When N-vacancy defect near the interface between Si3N4 and Si(001) (0.5 Å into the Si from interface 2, at a site bonded to 3 Si, Fermi level at the VBM of Si, against N2 molecules) is calculated with DFT-r2SCAN (remark: one site in one model; not checked against measurements), the ΔHf (q = +1) is 3.74 eV.

We ran r2SCAN+rVV10 on wurtzite AlN with Mg on 4.17% of the cation sites and O on 4.17% of the anion sites (fully relaxed, one Al46Mg2N46O2 SQS, lowest unconstrained polarization switching pathway found for 48 f.u.) (remark: not checked against measurements) and found that its ΔEsw (switching barrier) is 86.2 meV per formula unit.

When the Pd(OH)⁺ + O + 2e⁻ channel in electron ionization of gaseous PdO(OH) is calculated with CCSD(T)//ωB97X-D3(BJ) (remark: not checked against measurements), the thermochemical threshold at 0 K is 11.85 eV.

When a Ga atom (bonded to 4 O at 1.84 to 1.90 Å) (the lower in coupling of 2 such) in non-crystalline Ga2O3 (pristine, quenched model 4) is calculated with r2SCAN with semicore states (remark: such values missed their lab check; a learned potential made the glass), the C_Q(⁷¹Ga) is 13.3 MHz.

When the surface reaction RuH(PF2)2_ads → Ru(PF2)2_ads + H_ads on single-crystal Ru(0001) is calculated with r2SCAN+rVV10//rev-vdW-DF2 (remark: the same calculation in rev-vdW-DF2 missed its lab check; no saddle, as the path falls straight to the products; the top lies below the separated reactants or products), the forward barrier on the proposed reaction coordinate, measured from the adsorbed reactant is -0.04 eV.

When gaseous Tl(Me)3 (from the crystal with space group P-1) is calculated with rev-vdW-DF2, the molecular dipole moment is 0.01 D and the d_avg(Tl–C) is 2.246 angstrom.

We ran r2SCAN+rVV10 on the ligand transfer F* + HI → I* + HF, which hands I to a top Hf atom (originally bonded to 5 F and 3 O) on fluorinated monoclinic HfO2(-111), with 18.3 F per nm² (1.31 nm² cell) (remark: this method missed its lab check on barriers; a lower path may exist; the starting site has a lower form; the surface is metastable, as it has a lower form) and found that its Ea from the adsorbed state is 0.96 eV, its ETS relative to the separated reactants is 0.58 eV, its reverse barrier height referenced to the adsorbed products is 0.37 eV and its overall activation energy with desorption included, taken as the largest climb from any state to a later one is 1.03 eV.

When B2CLaPt2 (space group I4/mmm, no. 139) (r2SCAN lattice parameters and atomic positions) is calculated with r2SCAN + Boltzmann transport with a constant mean free path (remark: not checked against measurements), the relative resistivity change in a transverse magnetic field (orbital effect, averaged over three axes, B times mean free path of 100 T nm) is 1.7 %, the relative resistivity change in a transverse magnetic field (orbital effect, averaged over three axes, B times mean free path of 1000 T nm) is 32 %, the orbital LMR at B × MFP = 100 T nm (mean of three axes) is 0.70 % and the orbital LMR at B × MFP = 1000 T nm (mean of three axes) is 20 %.

When the reaction HCl + Sc(OH)2(OScF(OH)(H2O))(H2O) → ScFCl(OH)(H2O) + Sc(OH)3(H2O) in water (undissociated solutes at 1 mol L⁻¹ in pure water, no explicit solvent molecules) is calculated with ωB97M-V/C-PCM//B3LYP-D4 (remark: checked against only a few measurements), the Gibbs free energy of reaction at 25 °C is -18.3 kJ mol⁻¹.

We ran DFT-r2SCAN on an O vacancy holding one H in amorphous InGaZnO4 (cooled at 270 K/ps) (charge +1, with H bonded to Ga at 1.53 Å, and 2.58 Å from the nearest O) (remark: a learned potential made the glass; this method's wavenumbers just missed their lab check) and found that its highest hydrogen mode frequency, harmonic is 2061 cm-1 and its Bader atomic charge of H is -0.36 e.

When HF2⁻-mediated Si–O bond scission in [SiF3–OB(OH)3]⁻ (borosilicate glass cluster model) in water (with 3 extra explicit water molecules and 1 M etchant, via an associative route) is calculated with B3LYP-D4/C-PCM (remark: this method missed its lab check; continuum solvation is poor at so high a charge), the free-energy increase ΔG at 25 °C between the two states identified by ωB97M-V as setting the barrier is 33.9 kJ mol⁻¹.

We ran ωB97M-V//PBE0-D3(BJ) on the gas-phase reaction GeH3F → GeH2 + HF (remark: not checked against measurements) and found that its one-step activation enthalpy at 298 K is 251.6 kJ mol⁻¹, its ΔG^‡ for one step at 298 K, 1 bar is 247 kJ mol⁻¹, its ΔG^‡ for one step at 500 K, 1 bar is 245 kJ mol⁻¹ and its ΔG^‡ for one step at 700 K, 1 bar is 242 kJ mol⁻¹.

When the Σ9 (221)[1-10] symmetric tilt grain boundary in CsCl-type IrAl is calculated with DFT-r2SCAN (remark: not checked against measurements), the GBE is 1.527 J/m^2 and the Vxs/A is 0.48 angstrom.

We ran transition-state theory on optB88-vdW//r2SCAN+rVV10 on the reaction [CH2O]* + Hf(MeCp)2Me(OMe) → Me* + [CH2O]Hf(MeCp)2(OMe)* (Hf(MeCp)2Me(OMe) = methoxo(methyl)bis(methylcyclopentadienyl)hafnium) at a full inhibitor layer of trimethoxy(propyl)silane (bound by Si(nPr)(OMe)3 → SiC5H13O2* + CH2O* + ½ H2; 2.0 per nm²) on clean W(110) (1.48 nm² supercell, gas pressure 10 Pa) (remark: not checked against measurements; from a constrained structure, not a true saddle; the product can fall back, so it assumes a further step that takes 1 s; with estimated vibrations) and found that its log10 of the net turnover frequency in s⁻¹ at 150 °C, neglecting competing reactions is -13.9, its log10 of the net turnover frequency in s⁻¹ at 250 °C, neglecting competing reactions is -14.0 and its log10 of the net turnover frequency in s⁻¹ at 350 °C, neglecting competing reactions is -14.5.

We ran RPBE ΔSCF on r2SCAN+rVV10 geometries on a Ru atom (bonded to 8 C) of gaseous dicarbonyl(cyclopentadienyl)(ethyl)ruthenium (RuCpEt(CO)2) (free molecule) (remark: its lab check passed, but lacked some of these elements; less sure for a transition metal in a compound) and found that its core-level Ru 3d5/2 binding-energy shift (relative to Ru bonded to 10 C in gaseous RuCp2) is 1.41 eV.

We ran RPBE//rev-vdW-DF2 on HCOOH adsorbed on Rh(111) already carrying 4.0 C adatoms per square nanometre (supercell area of 1.01 nm²) (remark: the same calculation in rev-vdW-DF2 missed its lab check on clean surfaces) and found that its E_ads (negative if bound) is -0.08 eV.

We ran transition-state theory on optB88-vdW//r2SCAN+rVV10 on the reaction N-H* + WF6 → N-WF5* + HF at a full inhibitor layer of acetic acid (bound by AcOH + NH2* → C2H3O2* + NH3; 4.3 per nm²), less one molecule per cell, on amorphous Si3N4 with surface densities of 4.3 NH2 and 4.3 NH per nm² (1.16 nm² supercell, gas pressure 10 Pa) (remark: not checked against measurements; its edge-sharing tetrahedra may be unusually reactive; one patch of a glass that a learned potential made; the slab has a lower form; with estimated vibrations) and found that its Arrhenius activation energy of the reaction from the adsorbed state at 400 °C is 1.23 eV, its log10 of the rate constant from the adsorbed state in s⁻¹ at 400 °C is 4.1, its log10 of the reverse rate constant in s⁻¹ at 400 °C is 1.6, its Arrhenius activation energy of the gaseous product's desorption step, 400 °C is 0.58 eV, its log10[k_des(product) (s⁻¹)] at 400 °C is 11.0 and its log10 of the fraction of impinging molecules that react at 400 °C is -8.0.

We ran optB88-vdW//r2SCAN+rVV10 on an inhibitor layer of acetylacetone (enol) (bound by Hacac → C5H7O2* + ½ H2) on clean Mo(110) (surface cell area 1.54 nm²) (remark: r2SCAN+rVV10 missed its lab check on layers' densities and losses; this form may be reached only by further steps) and found that its areal density at saturation (limit: no sites left, or further molecules bound more than 2.0 eV less strongly than the first) is 3.3 molecules per nm².

We ran PBE0-D3(BJ)//ωB97X-D3(BJ) on the gas-phase ion-pair formation e⁻ + BCl2(O2CH) → BCl2⁺ + O2CH⁻ + e⁻ (remark: not checked against measurements) and found that its thermochemical threshold at 0 K is 9.46 eV.

We ran transition-state theory on ωB97M-V//r2SCAN+rVV10 on the reaction O-[C4H12NSi]* + Hf(OiPr)4 → O-Hf(OiPr)3* + [C4H12NSi]OiPr (Hf(OiPr)4 = tetraisopropoxohafnium) at a full inhibitor layer of bis(dimethylamino)dimethylsilane (bound by SiMe2(NMe2)2 + H* → SiC4H12N* + C2H7N; 2.1 per nm²), less one molecule per cell, on amorphous SiO2 with 4.1 OH per nm² (1.45 nm² cell, gas at 10 Pa) (remark: not checked against measurements; an unconfirmed saddle; crowded by its periodic images; one patch of a glass that a learned potential made; the reference layer relaxed to a lower form; the slab has a lower form; with estimated vibrations) and found that its log10 of the net turnover frequency in s⁻¹ at 150 °C, neglecting competing reactions is -7.1, its log10 of the net turnover frequency in s⁻¹ at 250 °C, neglecting competing reactions is -6.6 and its log10 of the net turnover frequency in s⁻¹ at 350 °C, neglecting competing reactions is -6.2.

When the gas-phase dissociative electron attachment e⁻ + InMe3(OH2) → InMe2(OH2) + CH3⁻ is calculated with PBE0-D3(BJ)//ωB97X-D3(BJ) (remark: not checked against measurements), the thermochemical threshold at 0 K is 2.76 eV.

We ran RPBE//r2SCAN+rVV10 on the etch step CH3Cl(g) → CH3 (on 2 Cu) + Cl (on 4 Cu) (CH3Cl breaking its C-Cl bond) on clean Cu(100) (1.01 nm² supercell) (remark: not checked against measurements) and found that its Ea from the adsorbed state is 0.71 eV, its ETS relative to the separated reactants is 0.91 eV, its barrier height for the reverse reaction is 1.43 eV and its largest cumulative energy rise between any state and a later one on the reaction pathway is 0.91 eV.

We ran r2SCAN+rVV10 on O at the coincidence interface between Ru(0001) and bilayer graphene (one solute per 0.82 nm² of interface, 13:16 surface-cell match, rotation angle 13.9°, graphene under -1% and -1% in-plane strain) (remark: not checked against measurements; an idealized interface, with no sites tried inside the graphene) and found that its surface segregation energy of an interstitial solute from bulk Ru onto the Ru fracture surface (< 0 when bound) is -4.37 eV.

We ran rev-vdW-DF2//r2SCAN+rVV10 on the reaction MoO2Cl2 → MoO2Cl* + Cl* at a full inhibitor layer of acetylacetone (enol) (bound by Hacac → C5H7O2* + H*; 2.6 per nm²) on bare C54 TiSi2(001) surface (surface cell area 1.57 nm²) (remark: not checked against measurements; from a constrained structure, not a true saddle; the inhibitors move aside, over an unknown barrier; the slab has a lower form; the top may be a constrained point on the way into the layer) and found that its apparent activation energy relative to the separated reactants is -0.64 eV.